First-principles data

1. rhombohedral Mg2AlNbO6 [R3], gold incorporated on the magnesium sublattice (site 1 of 2), 12.5% Au: PBE lattice constant a 5.118 Å, lattice constant c 14.13 Å, mean distance from the doped site to its 6 nearest neighbours 2.306 Å, change in volume per atom 2.179 %
2. orthorhombic ordered Cd0.2Hg0.8Se0.8Te0.2 [Imm2]: PBE lattice constant a 4.488 Å, lattice constant b 4.490 Å, lattice constant c 31.46 Å, density 7.114 g/cm³, mean distance to the nearest neighbour 2.726 Å, shortest distance between two atoms 2.698 Å